Calculated properties

DFT (PBEsol) run on K2NaSc3Se6 (Cm, monoclinic) finished: ε(0) = 16.7
HSE06 hybrid DFT run on Hf2Ti2As (P-3m1, trigonal) finished: computed band gap = 0.00 eV
SG4 run on ZrMoN (P4/nmm, tetragonal) finished: c33 = 484.7 GPa, c44 = 117.2 GPa, ν_VRH = 0.267, longitudinal sound speed in the polycrystalline material = 7.371 km/s, shear sound speed (polycrystalline) = 4.158 km/s, Debye temperature derived from elastic moduli = 583.1 K
HSE06 hybrid DFT run on MgAg2SnSe4 (P-42m, tetragonal), -1.5% uniaxial strain parallel to [001] finished: computed lowest direct bandgap = 0.976 eV, elastic strain energy = 0.543 meV atom⁻¹, uniaxial normal stress (compression negative) = -0.412 GPa
WC run on Nb3Rh (Pm-3n, cubic), under biaxial strain of +2% in the (111) plane finished: average DOS within approximately ±0.2 eV of the Fermi level = 0.814 states/eV per atom, elastic strain energy = 11.14 meV atom⁻¹, mean in-plane stress σ∥ (positive = tensile) = 5.239 GPa
DFT-LDA run on cubic antiperovskite La3AlN finished: atomic volume = 24.8 Å³ per atom
HSE06 hybrid DFT run on MgGaAlSeSTe2 (P1), +1.5% biaxial strain in the (010) plane finished: computed lowest direct bandgap = 2.743 eV
TM run on AgTaCu2 (P-6m2, hexagonal) finished: computed band gap = 0.00 eV